DFT results

## Heusler Ni2MnSb (space group Fm-3m), neutral Mn vacancy
r²SCAN results
change of the net moment by a vacancy: -4.08 μB

## tristrontium magnesium disilicate (space group C2/c), neutral Si vacancy (VSi)
r²SCAN results
change of the net moment by a vacancy: 0.00 μB

## barium manganese fluoride (space group Cmc2₁), neutral Mn vacancy (VMn)
r2SCAN+U results
change of the net moment by a vacancy: 3 μB

## Sr3MnN3 (space group P63/m), neutral N vacancy
r²SCAN results
change of the net moment by a vacancy: 1.03 μB

## Cd₄Te₂SeS (space group I-42m), neutral Cd vacancy (VCd)
r2SCAN+rVV10 results
change of the net moment by a vacancy: 0.00 μB

## MgCd₃Se₄ (space group P-43m), neutral Se vacancy (VSe)
r2SCAN+rVV10 results
change of the net moment by a vacancy: 0.00 μB

## LiHgAsO₄ (space group Cmcm), neutral O vacancy (VO)
r²SCAN results
change of the net moment by a vacancy: 0.00 μB

## Sr₂Rh₂Si (space group C2/c), neutral Sr vacancy (VSr)
r²SCAN results
change of the net moment by a vacancy: 0.00 μB

## CuCdGaS3 (space group Cm), neutral S vacancy
r²SCAN results
change of the net moment by a vacancy: 0.00 μB

## Zr₆CN₅ (space group C2/m), neutral N vacancy (VN)
r²SCAN results
change of the net moment by a vacancy: 0.00 μB

## ScInS3 (space group Cmc21), neutral In vacancy
r2SCAN+rVV10 results
change of the net moment by a vacancy: 1 μB

## Zn₅Se₄S (space group R3m), neutral Zn vacancy (VZn)
r²SCAN results
change of the net moment by a vacancy: 0.00 μB